## intermetallic ZrPd2Cu, film with its surfaces parallel to the (100) planes, ~8 Å thick ({110} of the parent tetragonal lattice), outermost Cu replaced by Ag
DFT-r2SCAN results
computed bandgap energy: 0.00 eV